{"formula": "alpha-cristobalite SiO2 (101) surface, single silanol coverage 4.9 /nm²", "case": "reaction Hf-O-H* + Hf(NMe2)4 → Hf-O-Hf(NMe2)3* + HNMe2 (next cycle's ligand exchange; following O-H* + HfCl4 → O-HfCl3* + HCl and then O-HfCl3* + H2O → O-HfCl2(OH)* + HCl and then O-HfCl2(OH)* + H2O → O-HfCl(OH)2* + HCl and then O-HfCl(OH)2* + H2O → O-Hf(OH)3* + HCl; the grafted Hf is bonded to one O and one OH of the surface), lateral cell area of 1.63 nm²", "xc": "r²SCAN+rVV10", "change in the pre-reaction adsorption energy on including ZPE [eV]": 0.06}
{"formula": "InGaZnO4 in a low-density amorphous state at 4.75 g/cm³", "case": "Ga atom (bonded to 4 O; 3.99 Å from the defect) at an O vacancy (charge +2; the missing O was bonded to 3 In and 1 Ga; nearest metals In at 2.4 Å, In at 2.6 Å, Ga at 2.7 Å, In at 3.0 Å and Zn at 3.6 Å)", "xc": "LAK on r²SCAN geometries", "remark": "such values missed their lab check; a learned potential made the glass; the structure isn't a minimum in HSE06; includes a lasting rearrangement of the glass", "⁷¹Ga quadrupolar coupling constant C_Q [MHz]": -25.2}
{"formula": "the gas-phase dissociative ionization e⁻ + SiH3(OEt) → SiH3⁺ + OEt + 2 e⁻", "xc": "ωB97M-V//ωB97X-D3(BJ)", "remark": "not checked against measurements; a structure keeps a stray imaginary mode", "0 K thermochemical threshold energy [eV]": 12.65}
{"formula": "Si (elemental silicon)", "case": "Ge on a lattice site next to interstitial H, total magnetic moment 1 μB for q = 0 and 0 μB for q = -1, metastable configuration at q = 0", "xc": "HISS + one-dimensional multiphonon theory with HSE06 coupling", "remark": "one charge is never the lowest (negative U); other routes probably dominate; such values missed their lab check badly, and real capture can be far faster", "direct NMP electron capture cross section, 300 K, charge state 0 [cm²]": 1e-22}
{"formula": "interstitial O in amorphous Ga-Zn oxide (Ga:Zn = 1:5)", "case": "at a site where it rests at charge 0 as a peroxide ion, with O bonded to Zn at 1.93 Å, Zn at 2.08 Å, and O bonded to Zn at 1.94 Å, Zn at 1.98 Å", "xc": "HSE06 (relaxed in HSE06)", "remark": "a learned potential made the glass; not checked against measurements, and a related check on crystals missed; one site in one model; includes a lasting rearrangement of the glass", "(0/2−) charge transition level above the VBM [eV]": 1.32}
{"formula": "a free-standing (001) film of 6 cation layers cut from antipolar orthorhombic (Pbca) HfO2", "case": "indexed on a 10.0 × 5.2 × 5.0 Å cell, with 2 × (O replaced by NH) on each face per 52 Å² cell", "xc": "one-shot HSE06 on r²SCAN+rVV10 orbitals and geometries", "remark": "not checked against measurements; sensitive to the arrangement of H; the k-mesh can miss a band edge", "ionisation energy I (mean of top and bottom faces) [eV]": 6.70, "mean of the top- and bottom-surface EAs [eV]": 1.71, "calculated E_gap (counting any surface states) [eV]": 5.0}
{"formula": "GaN (gallium mononitride)", "case": "Sr atom occupying a Ga lattice site, charge state -1, free-carrier scattering neglected, defect concentration 1 × 10²⁰ cm⁻³", "xc": "PBEsol (partly with r²SCAN force constants) + T-matrix and Boltzmann transport", "remark": "the same calculation in r2SCAN missed its lab check on dopants that give free carriers; the defect's scattering is probably a little low; from a small supercell, whose images affect the defect strongly", "mode-averaged phonon-defect scattering rate at ν = 1 THz [ns⁻¹]": 0.34, "mode-averaged phonon-defect scattering rate at ν = 1.5 THz [ns⁻¹]": 2.3, "mode-averaged phonon-defect scattering rate at ν = 2 THz [ns⁻¹]": 15, "mode-averaged phonon-defect scattering rate at ν = 3 THz [ns⁻¹]": 190, "mode-averaged phonon-defect scattering rate at ν = 4 THz [ns⁻¹]": 63, "mode-averaged phonon-defect scattering rate at ν = 6 THz [ns⁻¹]": 40}
{"formula": "cubic Y2O3", "sg": "Ia-3", "case": "interstitial O, charge +2", "xc": "DFT (r2SCAN)", "remark": "such values missed their lab check", "initial-state O 1s core-level shift ΔEB with respect to the perfect crystal for the atom at 3.3 Å from the defect centre [eV]": 0.57, "initial-state O 1s core-level binding-energy shift relative to the perfect crystal (single atom 3.5 Å from the defect center, lower value of the 2 inequivalent sites at that distance) [eV]": 0.46, "O 1s BE shift vs. defect-free bulk in the initial-state approximation (single atom 3.5 Å from the defect centre, higher-valued of 2 environments at this distance) [eV]": 0.54, "initial-state O 1s core-level shift ΔEB with respect to the perfect crystal for the atom at 3.6 Å from the defect centre [eV]": 0.53, "initial-state O 1s core-level shift ΔEB with respect to the perfect crystal for the atom at 3.8 Å from the defect centre [eV]": 0.79}
{"formula": "2H-WS2 (space group P63/mmc) with P replacing 1% of the S atoms (3.7×10²⁰ cm⁻³)", "case": "layered bulk, periodic dopants (q = 0), undoped r2SCAN+rVV10 cell, w/o SOC", "xc": "TASK on r²SCAN+rVV10 geometries", "remark": "the same calculation in HSE06 missed its lab check", "hole optical effective mass along c from the rigid bands of the pristine host at equal carrier density [m0]": 0.768, "hole optical effective mass perpendicular to c from the rigid bands of the pristine host at equal carrier density [m0]": 0.651}
{"formula": "bare Mo(110) slab", "case": "C atom (in C8H13Pt; bonded to 3 H and Pt, and to 2 Mo of the surface) of the adsorbed product of the step Pt(MeCp)Me3 → Pt(MeCp)Me2* + Me*, surface coverage 0.89 nm⁻²", "xc": "RPBE ΔSCF on r²SCAN+rVV10 geometries", "remark": "its lab check passed, but had no case like this; the product may have lower forms", "C 1s binding energy (referenced to the Fermi level, calibrated to one measured line) [eV]": 283.94}
{"formula": "amorphous oxide with a metal composition of In:Ga:Zn = 10:1:1", "case": "In atom (bonded to 4 O; to 5 O without the defect; 3.07 Å from the defect) at an O vacancy holding one H (charge +1; as H on metal; the missing O was bonded to 4 In; nearest metals In at 2.2 Å, In at 2.2 Å, In at 2.5 Å, In at 3.1 Å and Zn at 3.4 Å)", "xc": "DFT (r2SCAN)", "remark": "not checked against measurements; a learned potential made the glass; without the cell's charged background, about 0.2 eV higher per unit of positive charge; with the core hole its sign may differ", "initial-state contribution to the In 1s binding energy shift from the average over In atoms in the defect-free film [eV]": 0.46, "change in the atom's initial-state In 1s binding energy on introducing the defect [eV]": 0.10}
{"formula": "amorphous Al2O3 surface bearing 7.2 OH groups per nm²", "case": "full inhibitor layer of butylsilane (bound by SiH3(nBu) + H* → SiC4H11* + H2), 1.11 nm² surface unit cell, packing density 2.7 molecules/nm²", "xc": "rev-vdW-DF2//r²SCAN+rVV10", "remark": "r2SCAN+rVV10 missed its lab check on layers' densities and losses; one patch of a glass that a learned potential made; sensitive to the site; the slab has a lower form", "mean per-molecule reaction energy (ΔE) [eV]": -1.34, "ΔEr of re-attaching the weakest-held molecule [eV]": -1.13}
{"formula": "dipolar dissociation (DD) channel e⁻ + IrCl3(OH) → Cl⁻ + [IrCl2(OH)]⁺ + e⁻ (gas phase)", "xc": "B2GP-PLYP-D3(BJ)//ωB97X-D3(BJ)", "remark": "not checked against measurements", "0 K thermochemical threshold energy [eV]": 7.82}
{"formula": "an isolated pair of neutral As and Cd atoms", "case": "lowest electronic state found, spin-unrestricted", "xc": "scalar-relativistic PBE0", "remark": "unlike r2SCAN's", "2M_S at R = 0.35 Å": 3}
{"formula": "adsorbed Mo(HI)N on β-phase Mo2N(001) with a mixed Mo–N termination", "xc": "rev-vdW-DF2", "sum of net atomic Bader charges over the adsorbate [e]": -0.52, "work function change upon adsorption at one adsorbate per 1.08 nm² [eV]": -0.24, "highest harmonic vibrational frequency of the adsorbate [cm-1]": 1729}
{"formula": "gas-phase dissociative ionization e⁻ + AlH(NMe2)2 → AlH(NMe2) + NMe2⁺ + 2 e⁻", "xc": "PBE0-D3(BJ)//ωB97X-D3(BJ)", "remark": "not checked against measurements; a ground state's spin is unsure; the ion is taken intact, though it has a lower isomer", "0 K thermochemical threshold energy [eV]": 12.37}
{"formula": "β-LiPb", "sg": "Pm-3m", "case": "after r2SCAN structural relaxation", "xc": "r²SCAN+SOC + Boltzmann transport with a constant mean free path", "remark": "the same calculation in r2SCAN missed its lab check; the lattice has imaginary phonons at 295 K in one or more functionals", "low-field Hall coefficient R0 at T = 295 K [×10⁻¹⁰ m³/C]": -0.626}
{"formula": "Fd-3m Si with [Tl_Si] = 1.5×10²¹ cm⁻³ (3.12% of lattice sites)", "case": "periodic charge-neutral doping, pristine r2SCAN lattice constants", "xc": "DFT (r2SCAN)", "remark": "not checked against measurements", "calculated Eg(strained) − Eg(unstrained) for the dopant-induced lattice strain alone [eV]": 0.032}
{"formula": "a shorted capacitor of tetragonal (P4mm) KNbO3 (001) between Pd(001) electrodes", "case": "16 cation planes thick, ending in NbO2 below and KO above, fcc Pd strained to fit the film, abrupt single-domain model, polarized toward the top interface, reached by spontaneous reversal from the opposite polarity", "xc": "PBEsol with a finer k-mesh on r²SCAN+rVV10 geometries", "remark": "the same calculation in HSE06 missed its lab check; carriers spilled into the film in r2SCAN+rVV10, so barriers and fields reflect a pinned band edge, not the interface", "Φn (P pointing away from the interface) [eV]": -0.11, "electron barrier height for polarization directed toward the interface [eV]": 0.29, "p-type Schottky barrier with polarisation pointing away from the interface [eV]": 1.66, "hole barrier height for polarization directed toward the interface [eV]": 1.26}
{"formula": "amorphous In-Ga oxide (In:Ga = 1:2)", "case": "O atom (bonded to 1 In and 2 Ga; 2.92 Å from the defect) at an O vacancy holding one H (charge -1; as H on metal; the missing O was bonded to 1 In and 3 Ga; nearest metals In at 2.0 Å, Ga at 2.1 Å, Ga at 2.2 Å, Ga at 2.4 Å and Ga at 3.2 Å)", "xc": "DFT (r2SCAN)", "remark": "not checked against measurements; a learned potential made the glass; metals trap two of the electrons, and in HSE06 such forms are almost never as stable as charge +1; without the cell's charged background, about 0.2 eV higher per unit of positive charge; with the core hole its sign may differ", "initial-state contribution to the O 1s binding energy shift from the average over O atoms in the defect-free film [eV]": 0.12, "change in the atom's initial-state O 1s binding energy on introducing the defect [eV]": 0.03}
{"formula": "gaseous Co(acac)2", "case": "name: bis(acetylacetonato)cobalt", "xc": "B2GP-PLYP-D3(BJ)//ωB97X-D3(BJ)", "electronic energy difference E(doublet) − E(quartet) [eV]": 0.65}
{"formula": "amorphous In-Ga oxide (In:Ga = 3:1)", "case": "In atom (bonded to 6 O; 3.71 Å from the defect) at an O vacancy holding one H (charge -1; as H on metal; the missing O was bonded to 2 In and 2 Ga; nearest metals Ga at 2.0 Å, In at 2.2 Å, In at 2.4 Å, Ga at 2.5 Å and Ga at 3.3 Å)", "xc": "DFT (r2SCAN)", "remark": "such values missed their lab check, which had only other elements; a learned potential made the glass; it may ionize in a larger cell; metals trap two of the electrons, and in HSE06 such forms are almost never as stable as charge +1; includes a lasting rearrangement of the glass", "nuclear quadrupole interaction constant C_Q(¹¹⁵In) [MHz]": 173, "η (EFG)": 0.21}
{"formula": "bare ruthenium (0001) substrate", "case": "band of the in-plane vibration of H bonded to three Ru (the higher in wavenumber of 2 such; one mode per cell) at the reacting site before the step NMe2* + H* → HNMe2 (earlier: HNMe2 dissociates at a bond to H), A_cell = 1.0 nm²", "xc": "r²SCAN+rVV10", "remark": "such values missed their lab check in r2SCAN+rVV10", "harmonic vibrational frequency [cm-1]": 874, "harmonic vibrational frequency upon H-to-D isotopic substitution [cm-1]": 618}
{"formula": "the gas-phase reaction GaHCl2 → GaCl2 + H", "xc": "CCSD(T)//PBE0-D3(BJ)", "remark": "not checked against measurements", "bond dissociation enthalpy (BDE) at 298 K [kJ/mol]": 330.9}
{"formula": "gas-phase reaction GaFCl2 → GaCl2 + F", "xc": "PBE0-D3(BJ)", "remark": "not checked against measurements", "bond dissociation enthalpy (BDE) at 298 K [kJ/mol]": 487.6, "ΔS of reaction at T = 298 K and p = 1 bar [J/(mol K)]": 138}
{"formula": "hydroxylated β-Ga2O3(010) with 5.8 terminal and 5.8 bridging OH/nm²", "case": "reaction O-H* + GaEt3 → O-GaEt2* + C2H6 (first ligand exchange), lateral cell area of 1.37 nm²", "xc": "RPBE//r²SCAN+rVV10", "remark": "r2SCAN+rVV10 missed its lab check on barriers; a lower path may exist", "Ea from the adsorbed state [eV]": 0.65, "transition-state energy relative to the separated reactants [eV]": 1.16, "reverse reaction barrier relative to the adsorbed product state [eV]": 1.58, "max(Ej − Ei) over all states i and later states j of the reaction path, including the desorbed state [eV]": 1.16}
{"formula": "exchange reaction WF6(g) + BCl3(g) → WClF5(g) + BCl2F(g)", "xc": "transition-state theory with Eckart tunneling on PBE0-D3(BJ)//ωB97X-D3(BJ)", "remark": "not checked against measurements", "log₁₀[k∞(100 °C)/(cm³ molec⁻¹ s⁻¹)]": -25.5, "log₁₀[k∞(200 °C)/(cm³ molec⁻¹ s⁻¹)]": -23.0, "log₁₀[k∞(300 °C)/(cm³ molec⁻¹ s⁻¹)]": -21.4, "log₁₀[k∞(400 °C)/(cm³ molec⁻¹ s⁻¹)]": -20.2}
{"formula": "tetragonal SnO2 (P42/mnm) with 2.08% of the O atoms replaced by Cl (1.1×10²¹ cm⁻³)", "case": "periodically arranged neutral dopants, cell fixed to the undoped r2SCAN one, site point group mm2, spin-orbit interaction omitted", "xc": "DFT (r2SCAN)", "remark": "not checked against measurements; another form is close in energy, and other methods may prefer it", "doping-induced valence band edge shift (aligned at the host cores) [eV]": -0.025, "retained spectral weight at the valence band maximum (VBM) [%]": 95, "proportion of the VBM wavefunction residing on Cl [%]": 0.9, "energy shift of the bottom of the conduction band on doping, with the cores of the host atoms lined up [eV]": -0.021, "spectral weight retained by the conduction band edge [%]": 98, "percentage contribution of chlorine to the conduction band minimum (CBM) [%]": 1.0}
{"formula": "vacuum-separated ZrO2 (101) slab containing 12 cation planes and constructed from the non-centrosymmetric orthorhombic structure (space group Pca2_1)", "case": "c-axis polarization, per 37 Å² cell: 1 extra OH⁻ on the positive side, 1 extra H⁺ on the negative side", "xc": "PBEsol on r²SCAN+rVV10 geometries", "remark": "not checked against measurements; rough, as the bare film leaves this phase", "E_ads per charge pair put on the faces of the bare film by taking up H2O (negative if favourable) [eV]": -2.724}
{"formula": "the gas-phase dissociative ionization e⁻ + CuEt → Cu + C2H5⁺ + 2 e⁻", "xc": "ωB97M-V//ωB97X-D3(BJ)", "remark": "not checked against measurements", "0 K thermochemical threshold energy [eV]": 10.19}
{"formula": "Si-Si bond oxidation by peracetic acid in water (Si cluster model SiH2(OH)-Si(OH)3)", "case": "extra explicit H2O: 3, etchant: 1 mol/L, reaction type: multistep oxidation", "xc": "r²SCAN-D4/SMD//B3LYP-D4", "remark": "this method missed its lab check", "free energy of activation ΔG_act (25 °C, max. rise from reactants or any prior minimum) [kJ/mol]": 61.5, "log10(k_Eyring/s⁻¹) per bond at 25 °C with 1 mol/L etchant": 2.0}
{"formula": "amorphous MoO3 slab with a surface OH density of 4.1 per nm², modeling the native oxide on molybdenum", "case": "reaction O-H* + MoO2Cl2 → O-MoO2Cl* + HCl at a full inhibitor layer of butanethiol (bound by BuSH + OH* → C4H9S* + H2O; 4.1 per nm²), less one molecule per cell,, 10 Pa gas pressure, 1.46 nm² cell", "xc": "transition-state theory on HSE06-D3(BJ)//r²SCAN+rVV10", "remark": "not checked against measurements; one patch of a glass that a learned potential made; with estimated vibrations", "Arrhenius activation energy referenced to the adsorbed state at 400 °C [eV]": 0.96, "common logarithm of the forward reaction rate coefficient (per second, from the adsorbed state) at 400 °C": 6.0, "common logarithm of the rate coefficient for the reverse process (per second) at 400 °C": 12.8, "log10 of the probability of reaction per gas-surface collision at 400 °C": -3.9}